First-principles data

DFT-r2SCAN gives O4 Sn1 Ti1 (I4_1/amd) (on the lattice of HfSnO4) a lowest zone-center optical phonon frequency (negative if imaginary) of -137.1 cm^-1.

HISS predicts that CdO (Fm-3m) (+0.8% biaxial strain in the (001) plane) has a lowest zone-center optical phonon frequency (negative if imaginary) of 234.8 cm^-1.

DFT-PBEsol predicts that Cu2 Pd3 V1 (P4/mmm) has a lowest zone-center optical phonon frequency (negative if imaginary) of 88.39 cm^-1, a phonon-induced electrical resistivity parallel to the basal plane at room temperature of 15.88 micro-ohm cm, a c-axis electron-phonon resistivity at room temperature of 23.60 micro-ohm cm, a total EPC strength λ of 0.414 and a mean free path of electrons at room temperature of 5.784 nm.

PET-MAD-S 1.6 (machine-learned potential) predicts that ordered Al0.25In0.75P0.75Sb0.25 (Pm) (-2.4% uniaxial strain along [100]) has a lowest zone-center optical phonon frequency (negative if imaginary) of 49.44 cm^-1.

PET-OMAD-S (machine-learned potential) gives As1 Ga4 N3 (Pmm2) a lowest zone-center optical phonon frequency (negative if imaginary) of 96.15 cm^-1.

DFT-HSE06 gives Ag2 Ge1 S3 (Cc) (+0.5% biaxial strain in the (010) plane) a lowest zone-center optical phonon frequency (negative if imaginary) of 25.92 cm^-1.

DFT-r2SCAN predicts that Mg4InGaNb2N8 (Pm) has a lowest zone-center optical phonon frequency (negative if imaginary) of 110.8 cm^-1, an orientationally averaged electronic relative permittivity ε_r,∞ of 5.396 and a directionally averaged long-wavelength refractive index of 2.323.

PET-OMAD-S (machine-learned potential) predicts that ordered PbGe0.5Sn0.5 (P3m1) has a lowest zone-center optical phonon frequency (negative if imaginary) of 17.10 cm^-1.

DFT-r2SCAN gives ordered Rb0.5Li0.5Br (Immm) (-1.5% uniaxial strain along [100]) a lowest zone-center optical phonon frequency (negative if imaginary) of 26.16 cm^-1, an orientationally averaged electronic relative permittivity ε_r,∞ of 2.612 and a directionally averaged long-wavelength refractive index of 1.616.

DFT-PBEsol gives Li1 P1 Zn1 (F-43m) a lowest zone-center optical phonon frequency (negative if imaginary) of 238.9 cm^-1, an average lattice thermal conductivity at room temperature of 10.12 W/(m·K) and a mean κ_lat of the monoisotopic crystal at room temperature of 10.36 W/(m·K).

DFT-r2SCAN gives ordered RbCl0.25Br0.75 (Pm-3m) (+1.2% uniaxial strain along [110]) a lowest zone-center optical phonon frequency (negative if imaginary) of 31.63 cm^-1.

DFT-PBEsol predicts that Al1 Na1 Se2 (C2) (+2.4% uniaxial strain along [010]) has a lowest zone-center optical phonon frequency (negative if imaginary) of 48.02 cm^-1, an orientationally averaged electronic relative permittivity ε_r,∞ of 2.997 and a directionally averaged long-wavelength refractive index of 1.731.

PET-OMat-S (machine-learned potential) predicts that ordered Mg0.2Hg0.8S0.2Te0.8 (Imm2) has a lowest zone-center optical phonon frequency (negative if imaginary) of 16.27 cm^-1, an average lattice thermal conductivity at room temperature of 0.624 W/(m·K) and a mean κ_lat of the monoisotopic crystal at room temperature of 0.627 W/(m·K).

DFT-PBEsol gives LiTiRhPb (F-43m) (+1% uniaxial strain along [001]) a lowest zone-center optical phonon frequency (negative if imaginary) of 163.2 cm^-1, an orientationally averaged electronic relative permittivity ε_r,∞ of 22.86 and a directionally averaged long-wavelength refractive index of 4.782.

SevenNet-l3i5 (machine-learned potential) gives WV2C2 (R-3m) (on the lattice of TiV2C2) a lowest zone-center optical phonon frequency (negative if imaginary) of 55.63 cm^-1.

DFT-PBEsol gives As1 In2 O8 Ta1 (Cmmm) a lowest zone-center optical phonon frequency (negative if imaginary) of -79.07 cm^-1.